Computed values

formula, case, method, "shortest interfacial F-Cu bond, adsorbate F to substrate Cu [Å]"
F* on clean Cu(111), coverage of 1.14 × 10¹⁴ cm⁻², vdW-DF2, 2.12